formula & case & functional & remark & initial-state chemical shift of the O 1s binding energy from its mean in the defect-free film [eV] & ΔE$_B$(O 1s, initial state) with respect to the same site in the defect-free cell [eV] \\
\hline
amorphous oxide of In and Ga in the atomic ratio 1:1 & O atom (bonded to 3 In and 1 Ga; 2.86 Å from the defect) at an O vacancy holding two H (charge 0; as two H on metals; the missing O was bonded to 2 In and 1 Ga; nearest metals Ga at 1.7 Å, In at 2.2 Å, In at 2.2 Å, In at 3.6 Å and Ga at 3.7 Å) & r²SCAN & not checked against measurements; a learned potential made the glass; with the core hole its sign may differ & 0.61 & -0.01 \\
amorphous indium gallium zinc oxide with an atomic ratio of In:Ga:Zn = 3:2:1 & O atom (bonded to 2 In and 1 Ga; to 2 In and 2 Ga without the defect; 2.67 Å from the defect) at an O vacancy (charge +2; the missing O was bonded to 2 In, 1 Ga and 1 Zn; nearest metals Ga at 2.0 Å, In at 2.1 Å, Zn at 2.2 Å, In at 2.2 Å and In at 3.4 Å) & r²SCAN & not checked against measurements; a learned potential made the glass; without the cell's charged background, about 0.2 eV higher per unit of positive charge; with the core hole its sign may differ & -0.25 & -0.10 \\
amorphous Ga$_2$O$_3$ (a-Ga$_2$O$_3$) & O atom (bonded to 3 Ga; 3.82 Å from the defect) at an O vacancy with one H 2.4 Å away (charge -1; as H on metal; the missing O was bonded to 4 Ga; the metals nearest to the vacant site are Ga at 1.2 Å, Ga at 1.5 Å, Ga at 3.2 Å, Ga at 3.4 Å and Ga at 3.4 Å) & r²SCAN & not checked against measurements; a learned potential made the glass; metals trap two of the electrons; without the cell's charged background, about 0.2 eV higher per unit of positive charge; with the core hole its sign may differ & 0.50 & -0.02 \\
amorphous indium gallium zinc oxide with an atomic ratio of In:Ga:Zn = 2:3:1 & O atom (bonded to 1 In and 2 Ga; 3.40 Å from the defect) at an O vacancy holding one H (charge -1; as H on metal; the missing O was bonded to 1 In, 2 Ga and 1 Zn; nearest metals In at 1.6 Å, Ga at 2.0 Å, Ga at 2.1 Å, Zn at 2.7 Å and Ga at 3.5 Å) & r²SCAN & not checked against measurements; a learned potential made the glass; it may ionize in a larger cell; metals trap two of the electrons, and in HSE06 such forms are almost never as stable as charge +1; without the cell's charged background, about 0.2 eV higher per unit of positive charge; with the core hole its sign may differ & -0.32 & -0.25 \\
amorphous oxide of In and Ga in the atomic ratio 2:1 & O atom (bonded to 2 In and 1 Ga; 2.77 Å from the defect) at an O vacancy (charge +2; the missing O was bonded to 3 In and 1 Ga; nearest metals In at 2.4 Å, Ga at 2.5 Å, In at 2.5 Å, In at 2.6 Å and Ga at 3.3 Å) & r²SCAN & not checked against measurements; a learned potential made the glass; includes a lasting rearrangement of the glass; without the cell's charged background, about 0.2 eV higher per unit of positive charge; with the core hole its sign may differ & 0.12 & 0.34 \\
amorphous In-Zn oxide (In:Zn = 2:1) & O atom (bonded to 2 In and 2 Zn; 2.97 Å from the defect) at interstitial H (charge -1; as H on metal; nearest metals In at 1.8 Å, Zn at 2.2 Å, Zn at 2.5 Å, In at 2.7 Å and In at 3.0 Å) & r²SCAN & not checked against measurements; a learned potential made the glass; usually not the lowest form at this charge; includes a lasting rearrangement of the glass; without the cell's charged background, about 0.2 eV higher per unit of positive charge; with the core hole its sign may differ & -0.19 & -0.06 \\
amorphous indium gallium zinc oxide with an atomic ratio of In:Ga:Zn = 1:1:2 & O atom (bonded to 2 In and 1 Zn; 3.62 Å from the defect) at an O vacancy (charge +2; the missing O was bonded to 2 In and 2 Zn; nearest metals Zn at 2.3 Å, In at 2.3 Å, In at 2.3 Å, Zn at 2.8 Å and Zn at 3.2 Å) & r²SCAN & not checked against measurements; a learned potential made the glass; without the cell's charged background, about 0.2 eV higher per unit of positive charge; with the core hole its sign may differ & -0.35 & 0.24 \\
amorphous indium gallium zinc oxide with an atomic ratio of In:Ga:Zn = 2:1:3 & O atom (bonded to 1 In, 1 Ga and 1 Zn; 2.93 Å from the defect) at an O vacancy holding one H (charge -1; as H on metal; the missing O was bonded to 2 In, 1 Ga and 1 Zn; nearest metals In at 1.8 Å, In at 2.2 Å, Ga at 2.4 Å, Zn at 2.8 Å and Zn at 3.4 Å) & r²SCAN & not checked against measurements; a learned potential made the glass; it may ionize in a larger cell; metals trap two of the electrons, and in HSE06 such forms are almost never as stable as charge +1; includes a lasting rearrangement of the glass; without the cell's charged background, about 0.2 eV higher per unit of positive charge; with the core hole its sign may differ & 0.06 & 0.15 \\
amorphous oxide of In and Ga in the atomic ratio 1:5 & O atom (bonded to 4 Ga; to 3 Ga without the defect; 3.89 Å from the defect) at interstitial H (charge +1; as a hydroxyl; nearest metals Ga at 2.4 Å, Ga at 2.5 Å, Ga at 2.9 Å, In at 3.0 Å and Ga at 3.1 Å) & r²SCAN & not checked against measurements; a learned potential made the glass; includes a lasting rearrangement of the glass; without the cell's charged background, about 0.2 eV higher per unit of positive charge; with the core hole its sign may differ & 0.64 & 0.20 \\
amorphous In-Ga-Zn oxide (In:Ga:Zn = 1:2:1) & O atom (bonded to 2 Ga and 2 Zn; 3.49 Å from the defect) at an O vacancy holding one H (charge +1; as H on metal; the missing O was bonded to 2 Ga and 1 Zn; nearest metals Ga at 1.6 Å, Zn at 2.6 Å, Ga at 2.7 Å, Ga at 2.9 Å and Ga at 3.1 Å) & r²SCAN & not checked against measurements; a learned potential made the glass; without the cell's charged background, about 0.2 eV higher per unit of positive charge; with the core hole its sign may differ & 1.00 & 0.20 \\
amorphous oxide of In and Zn in the atomic ratio 1:5 & O atom (bonded to 1 In and 3 Zn; 2.87 Å from the defect) at an O vacancy (charge +2; the missing O was bonded to 2 In and 2 Zn; nearest metals Zn at 2.0 Å, In at 2.4 Å, Zn at 2.6 Å, In at 2.9 Å and Zn at 3.3 Å) & r²SCAN & not checked against measurements; a learned potential made the glass; without the cell's charged background, about 0.2 eV higher per unit of positive charge; with the core hole its sign may differ & 0.44 & 0.18 \\
amorphous oxide of In and Zn in the atomic ratio 5:1 & O atom (bonded to 4 In; 3.06 Å from the defect) at interstitial H (charge -1; as H on metal; nearest metals In at 1.8 Å, In at 2.3 Å, In at 2.4 Å, In at 3.6 Å and In at 3.7 Å) & r²SCAN & not checked against measurements; a learned potential made the glass; usually not the lowest form at this charge; includes a lasting rearrangement of the glass; without the cell's charged background, about 0.2 eV higher per unit of positive charge; with the core hole its sign may differ & 0.25 & 0.24 \\
amorphous oxide of In and Zn in the atomic ratio 1:3 & O atom (bonded to 1 In and 3 Zn; 3.35 Å from the defect) at interstitial H (charge -1; as a hydroxyl; nearest metals Zn at 2.4 Å, Zn at 2.4 Å, Zn at 2.7 Å, Zn at 2.8 Å and Zn at 2.9 Å) & r²SCAN & not checked against measurements; a learned potential made the glass; it may ionize in a larger cell; metals trap two of the electrons, and in HSE06 such forms are almost never as stable as charge +1; includes a lasting rearrangement of the glass; without the cell's charged background, about 0.2 eV higher per unit of positive charge; with the core hole its sign may differ & 0.24 & 0.03 \\
amorphous oxide of Ga and Zn in the atomic ratio 1:1 & O atom (bonded to 2 Ga and 1 Zn; 3.48 Å from the defect) at interstitial H (charge -1; as a hydroxyl; nearest metals Zn at 2.4 Å, Ga at 2.5 Å, Ga at 2.6 Å, Zn at 2.6 Å and Ga at 2.9 Å) & r²SCAN & not checked against measurements; a learned potential made the glass; metals trap two of the electrons; without the cell's charged background, about 0.2 eV higher per unit of positive charge; with the core hole its sign may differ & 0.13 & -0.07 \\
amorphous In-Ga-Zn oxide (In:Ga:Zn = 3:1:2) & O atom (bonded to 1 Ga and 3 Zn; 3.12 Å from the defect) at an O vacancy with one H 2.8 Å away (charge -1; as H on metal; the missing O was bonded to 1 In, 1 Ga and 2 Zn; the metals nearest to the vacant site are Ga at 1.5 Å, In at 1.8 Å, Zn at 2.7 Å, Zn at 2.9 Å and Zn at 3.0 Å) & r²SCAN & not checked against measurements; a learned potential made the glass; it may ionize in a larger cell; metals trap two of the electrons, and in HSE06 such forms are almost never as stable as charge +1; without the cell's charged background, about 0.2 eV higher per unit of positive charge; with the core hole its sign may differ & 0.33 & -0.06 \\
amorphous Ga-Zn oxide (Ga:Zn = 5:1) & O atom (bonded to 3 Ga; 3.22 Å from the defect) at an O vacancy (charge 0; the missing O was bonded to 3 Ga; nearest metals Ga at 1.2 Å, Ga at 1.7 Å, Ga at 2.6 Å, Ga at 3.1 Å and Ga at 3.1 Å) & r²SCAN & not checked against measurements; a learned potential made the glass; includes a lasting rearrangement of the glass; with the core hole its sign may differ & -0.31 & -0.09 \\